Formula & Symmetry & System & Functional & Remark & Result \\
\hline
Si$_3$N$_4$ on polar-face Al$_{0.25}$Ga$_{0.75}$N & - & N vacancy (charge +1; 5.8 Å into the Al0.25Ga0.75N from the interface at the N face (000-1) of Al0.25Ga0.75N; nearest its centre are Ga at 1.9 Å, Ga at 1.9 Å and Al at 2.0 Å) in a stack & PBEsol on HSE06 geometries & atoms' shifts narrowly missed their lab check; one small model of the interface & defect-induced N 1s core-level binding energy shift (initial-state approximation, single atom at 3.2 Å from the defect centre, 2nd highest in value of 3 groups there) 0.31 eV; defect-induced N 1s BE shift without final-state effects (one atom 3.2 Å from the defect center, maximum signed value of the 3 site types there) 0.37 eV; initial-state N 1s BE with the defect minus that without it, for one atom 3.3 Å from the defect center 0.26 eV; initial-state Ga 2p BE with the defect minus that without it, for one atom 3.3 Å from the defect center 0.23 eV \\
ordered Mg$_{0.125}$Zn$_{0.875}$Se & F-43m & Ca atom occupying a Zn lattice site, ordered compound, not a random alloy, Wyckoff site 4b, 4 × Se at d$_{avg}$ = 2.47 Å & r2SCAN & - & calcium Bader net charge at a total defect charge of 0 1.48 e \\
MoSi$_2$ (molybdenum disilicide) & I4/mmm & interstitial Re & RPBE on r²SCAN geometries & not checked against measurements; may not be converged with the cell's size; it pushes an atom of Mo off its site & heat of solution of Re from bulk rhenium 7.14 eV \\
diamond (carbon) & - & Mo interstitial migration, path: the lowest for long-range travel, charge 0 & r2SCAN & this method missed its lab check & lowest principal value of the elastic dipole difference, saddle point minus orientation-averaged ground state (positive = expansive) -25.0 eV; intermediate principal component of the activation elastic dipole, saddle point minus orientation-averaged ground state (positive if it expands the crystal) 7.7 eV; largest principal value of the saddle-point elastic dipole tensor relative to the orientationally averaged ground-state dipole tensor (positive for lattice expansion) 28.9 eV \\
a-In–Ga–Zn–O with cation ratio In:Ga:Zn = 4:1:1 & - & O atom (bonded to 2 In and 2 Ga; 3.96 Å from the defect) at an O vacancy holding two H (charge 0; as two H on metals; the missing O was bonded to 3 In and 1 Zn; nearest metals In at 2.2 Å, Zn at 2.2 Å, In at 2.3 Å, In at 2.5 Å and Ga at 3.2 Å) & HSE06 on r²SCAN geometries & such values missed their lab check; a learned potential made the glass; the sign means little, as η is near 1 & ¹⁷O C_Q -3.57 MHz \\
M-phase (P21/c) ZrO$_2$ (001) film with 6 layers of metal ions and vacuum on both sides & - & 2×1 supercell, non-passivated, 1 Nb_Zr and 1 N_O in each 54 Å² cell, dopants placed in the second cation layer & r²SCAN+rVV10 & not checked against measurements & ΔE$_{sol}$ for host + monoclinic NbON → Nb-doped host + monoclinic ZrO$_2$ 0.383 eV per Nb; change in vacuum-level discontinuity on dopant incorporation (surface near the dopants minus remote surface) 0.15 eV \\
Si$_2$N$_2$O (disilicon dinitride oxide) & Cmc2$_1$ & Fe atom occupying a Si lattice site, net spin moment: 4 μB for charge 0, 5 μB for charge -1 & HISS & this method missed its lab check & (0/-) charge transition level above the VBM 1.35 eV; (0/-) charge transition level below the CBM 6.08 eV \\
the reaction Al(CH3)3* → Al(CH3)2* + CH3* on Al-terminated γ-TiAl(110) precovered with 17.5 Al per nm² & - & 1.37 nm² cell & harmonic transition-state theory on optB88-vdW//rev-vdW-DF2 & the same calculation in rev-vdW-DF2 missed its lab check on clean surfaces' barriers; an adsorbed state may be short-lived & log10(k$_f$/s⁻¹) at 200 °C 12.5; log10(k$_f$/s⁻¹) at 300 °C 12.6; log10(k$_f$/s⁻¹) at 400 °C 12.6; log10 of the reverse reaction rate per site in s⁻¹ at unit coverages and 300 °C 10.0 \\
one Zr atom on free-standing monolayer 1H-TaS2 with O in place of one S of the upper face & - & - & RPBE on rev-vdW-DF2 geometries & not checked against measurements & E$_b$(top→bottom) through the sheet, referenced to the landing site 3.09 eV; energy barrier for penetration through the sheet from below, measured from the landing site 2.70 eV \\
hydroxylated monoclinic HfO2(-111), with 2.3 terminal OH and 2.3 bridging OH per nm² & - & C atom (in C16H40N4Ta; bonded to 2 H, N and C; one of 6 alike) of reacted Ta(NtBu)(NEt2)3 (turned into C16H40N4Ta (with H from the slab, on O)), coverage 0.57 per nm² & r²SCAN on r²SCAN+rVV10 geometries & other products may be lower & atoms-in-molecules (AIM) charge on C in the ground state 0.33 e; C Bader charge (core-hole state, incl. hole charge) -0.74 e; gain in QTAIM electron population of the adsorbate due to the core hole (exaggerates the charge transfer) 0.08; range of initial-state C 1s core-level shifts among like atoms (max − min) 0.68 eV \\
Tl replacing Au at the Σ7 (321)[-111] symmetrical tilt grain boundary in face-centred cubic Au & - & 0.32 nm² of GB area per Tl atom, stretched perpendicular to the GB plane at 0 K, in-plane lattice parameters fixed, bicrystal of 44 sites, 5.1 Å minimum width, GBs 12 Å apart, strain measured from the undoped bicrystal length, tension taken as positive & r2SCAN & a rearranged structure's, as it has already given way in part & normal stress σ at a strain of 18% 5.4 GPa \\
SiHCl$_2$ adsorbed on the Si-terminated (10-12) face of NbSi$_2$ after preadsorption of 7.8 CH$_3$ species per nm² & - & 1.53 nm² of surface per periodic cell & RPBE//rev-vdW-DF2 & the same calculation in rev-vdW-DF2 missed its lab check on clean surfaces; the surface itself rearranges; may include a further rebuilding of the surface & formation energy relative to HCl(g), SiH$_4$(g) and H$_2$(g) -0.63 eV; E$_{ads}$ − E$_{ads}$(clean surface), positive if weaker 0.93 eV \\
amorphous Ga-Zn-O with Ga:Zn = 1:2 & - & O atom (bonded to 2 Ga and 2 Zn; 3.64 Å from the defect) at interstitial H (charge -1; as a hydroxyl; nearest metals Zn at 2.4 Å, Zn at 2.5 Å, Zn at 2.6 Å, Zn at 2.6 Å and Ga at 3.2 Å) & r2SCAN & such values missed their lab check; a learned potential made the glass; metals trap two of the electrons, and in HSE06 such forms are almost never as stable as charge +1; includes a lasting rearrangement of the glass & ¹⁷O C_Q 3.20 MHz; quadrupolar asymmetry 0.53 \\
reaction Ru(C2H5)Cp(CO)2* + O* → Ru(C2H4)Cp(CO)2* + OH* on Ru(10-15) & - & - & harmonic transition-state theory on r²SCAN+rVV10//rev-vdW-DF2 & the same calculation in rev-vdW-DF2 missed its lab check on barriers; an adsorbate's ring lies on the surface, and has nearly left its metal & log10 of the reverse reaction rate per site in s⁻¹ at unit coverages and 300 °C -18.8 \\
LaAlO$_3$ (amorphous) & - & reaction La-O + H2 → La-H + H-O of one molecule with one La-O bond, d(La–O) = 2.64 Å, chosen as typical, attacked LaO_7 site, leaving O coordinated by 2 Al and 1 La (92°, 113° to the bond), molecule beside the bond, unreacted & r²SCAN+rVV10 & a learned potential made the glass; other bonds change too & net atomic charge on the attacked La (Bader) 2.13 e; AIM charge on the departing oxygen atom -1.63 e; Bader charge q of the attacking H from the incoming molecule 0.01 e; transferred-H Bader charge -0.03 e \\
a bilayer of GaSe-type Ga2SSe (S-Ga-Ga-Se from the bottom) on GaSe in AbbA BaaB stacking & - & sites lettered from the bottom, anions in capitals, strained to a common lattice & r²SCAN+rVV10 & not checked against measurements & valence band edge E$_v$ relative to the upper vacuum level (at fractional position 0.14 along the line from Γ to K) -5.694 eV; fraction of the VBM state localized on layer 1 from the bottom 62 %; fraction of the VBM state localized on layer 2 from the bottom 38 %; CBM energy at the M point referenced to the top-surface vacuum level -3.654 eV; layer 1 contribution to the CBM (layers counted from the bottom) 9 %; layer 2 contribution to the CBM (layers counted from the bottom) 91 % \\